Simulation summary

H migration toward the interior of iridium at its stepped (211) surface, the most weakly bound atom of an adsorbed layer of 9.6 H atoms/nm² (7 per cell), with the others left on the surface, from its most stable site on the surface to that up to 2.15 Å deep by rev-vdW-DF2 (remark: not checked against measurements) → overall electronic energy barrier (w/o ZPVE) 1.40 eV, zero-point energy correction to the barrier 0.02 eV, kinetic prefactor (300 °C) 8.3e+12 s⁻¹
Co(0001) with a terrace F coverage of 4.8 nm⁻², etch step *CoF + *F → CoF2(g) (the Co is an adatom, and takes F from the terrace), 0.84 nm² cell by r2SCAN+rVV10 (remark: not checked against measurements; the open-shell product is less sure) → effective barrier including desorption, defined as the largest rise from any state to a later state 2.84 eV
N migration (inward) at C54 TiSi₂(111) (Si termination), axes a < b < c, 1.5 N atoms/nm², from its most stable site on the surface to that up to 2.15 Å deep by RPBE on rescaled rev-vdW-DF2 geometries (remark: not checked against measurements; the clean surface is partly reconstructed) → overall electronic energy barrier (w/o ZPVE) 1.17 eV
Nb(110) with a terrace F coverage of 0.8 nm⁻², etch step *Nb + *F → NbF(g) (the Nb is an adatom, and takes F from the terrace), 1.23 nm² cell by RPBE//r2SCAN+rVV10 (remark: not checked against measurements; a higher saddle may lie on the way; the open-shell product is less sure) → effective barrier including desorption, defined as the largest rise from any state to a later state 4.41 eV
amorphous AlOF, ligand transfer F* + TiCl4 → Cl* + TiFCl3, which hands Cl to a top Al atom (originally bonded to 4 F and 2 O), 1.39 nm² cell by ωB97M-V//r2SCAN+rVV10 (remark: r2SCAN+rVV10 missed its lab check on barriers; a higher saddle may lie on the way; a lower path may exist; one site of one small amorphous model; the barrier may be largely the molecule's release from another site; the product has a lower form; the starting site has a lower form) → effective barrier including desorption, defined as the largest rise from any state to a later state 2.62 eV
N penetration into Ru(0001), the most weakly bound atom of an adsorbed layer of 10.5 N atoms/nm² (6 per cell), with the others left on the surface, from its most stable site up to 2.15 Å deep to that 2.15 to 4.3 Å deep by rev-vdW-DF2 (remark: not checked against measurements) → overall electronic energy barrier (w/o ZPVE) 1.65 eV, zero-point energy correction to the barrier -0.03 eV, kinetic prefactor (300 °C) 8.6e+12 s⁻¹
inward transport of atomic nitrogen at the Al₃Ta (110) facet terminated by aluminum, 1.4 N atoms/nm², from its most stable site on the surface to that up to 2.15 Å deep by r2SCAN+rVV10 on rescaled rev-vdW-DF2 geometries (remark: not checked against measurements; a lower route may have been missed) → overall electronic energy barrier (w/o ZPVE) 1.94 eV
hydroxylated m-ZrO₂(1̄11), OH_br density = 4.5 nm⁻² (br = bridging), reaction O-H* + Hf(NEtMe)4 → O-Hf(NEtMe)3* + HNEtMe (first ligand exchange), 1.33 nm² cell by rev-vdW-DF2//r2SCAN+rVV10 (remark: r2SCAN+rVV10 missed its lab check on barriers) → energetic span of the reaction path, desorption included (largest rise from any state to a later one) 0.38 eV
inward transport of atomic hydrogen at the CoSi₂ (111) facet terminated by silicon, the most weakly bound atom of an adsorbed layer of 10.1 H atoms/nm² (5 per cell), with the others left on the surface, from its most stable site up to 2.58 Å deep to that 2.58 to 5.16 Å deep by RPBE on rescaled rev-vdW-DF2 geometries (remark: not checked against measurements; the thin clean slab is slightly more stable with its upper planes slid) → overall electronic energy barrier (w/o ZPVE) 0.21 eV
fluorinated monoclinic HfO2(-111), with 18.3 F per nm², ligand transfer F* + TiCl4 → Cl* + TiFCl3, which hands Cl to a top Hf atom (originally bonded to 5 F and 3 O), 1.31 nm² cell by ωB97M-V//r2SCAN+rVV10 (remark: r2SCAN+rVV10 missed its lab check on barriers; a higher saddle may lie on the way; the ligand ends on another atom; the saddle may be that of another motion; the starting site has a lower form; the surface is metastable, as it has a lower form) → effective barrier including desorption, defined as the largest rise from any state to a later state 0.90 eV
amorphous InGaZnO₄ (6.9 OH/nm²), etch step *In + *OH + HCl(g) → *In-Cl + H2O(g) (HCl turning OH into H2O, with its Cl going to In), 1.16 nm² cell by RPBE//r2SCAN+rVV10 (remark: not checked against measurements; no saddle was found; one patch of a glass that a learned potential made; the barrier from the intact adsorbed state is unknown; the surface is metastable, as it has a lower form) → effective barrier including desorption, defined as the largest rise from any state to a later state 0.26 eV
Mo(110) with a terrace I coverage of 3.6 nm⁻², etch step *MoI2 + *I → MoI3(g) (the Mo is an adatom, and takes I from the terrace), 1.12 nm² cell by r2SCAN+rVV10 (remark: not checked against measurements; a higher saddle may lie on the way; another form of the site takes a further ligand with no barrier; the open-shell product is less sure) → effective barrier including desorption, defined as the largest rise from any state to a later state 6.79 eV
O diffusion into the Al-terminated θ-CuAl₂(001) surface, 1.4 O atoms/nm², from its most stable site up to 2.15 Å deep to that 2.15 to 5 Å deep by rev-vdW-DF2 (remark: not checked against measurements) → overall electronic energy barrier (w/o ZPVE) 1.13 eV, zero-point energy correction to the barrier -0.02 eV, kinetic prefactor (300 °C) 9.8e+12 s⁻¹
(2×1) phase of Cl-covered Si(001), reaction Ge2H6(g) + Cl* → GeH3* + GeH3Cl(g) (exchange with a surface group; the two bonds swap partners) at a surface Ge atom next to Si, 2.36 nm² cell by RPBE//r2SCAN+rVV10 (remark: not checked against measurements; a lower path may exist; includes a rearrangement after desorption) → energetic span of the reaction path, desorption included (largest rise from any state to a later one) 3.04 eV
hydroxylated tetragonal SrTiO3(001), SrO-ended, with 3.3 OH that bridge two Sr and 3.3 lattice OH per nm², etch step *Sr + *OH + HBr(g) → *Sr-Br + H2O(g) (HBr turning OH into H2O, with its Br going to Sr), 1.21 nm² cell by ωB97M-V//r2SCAN+rVV10 (remark: not checked against measurements; no saddle was found; the surface is metastable, as it has a lower form) → effective barrier including desorption, defined as the largest rise from any state to a later state 0.61 eV
outward hopping of atomic H at the Rh(111) facet, 1.8 H atoms/nm², from its most stable site up to 2.15 Å deep to that on the surface by RPBE on rescaled rev-vdW-DF2 geometries → overall electronic energy barrier (w/o ZPVE) 0.02 eV